First-principles data

CuAlSeS [I2_12_12_1], temperature: 300, bands: hse06, carriers: holes, doping: 19; r2SCAN's bands fitted to HSE06's (with spin-orbit coupling); band-gap energy of the bands employed, from HSE06 with spin-orbit coupling (SOC): 2.61 eV
NaCuO2 [C2/m]; r2SCAN's bands fitted to HSE06's (with spin-orbit coupling); band-gap energy of the bands employed, from HSE06 with spin-orbit coupling (SOC): 2.58 eV
BaP8 [P-1]; r2SCAN's bands fitted to HSE06's (with spin-orbit coupling); band-gap energy of the bands employed, from HSE06 with spin-orbit coupling (SOC): 1.44 eV
KY2CuS4 [Cmcm], temperature: 300, bands: hse06, carriers: holes, doping: 19; r2SCAN's bands fitted to HSE06's (with spin-orbit coupling); band-gap energy of the bands employed, from HSE06 with spin-orbit coupling (SOC): 2.00 eV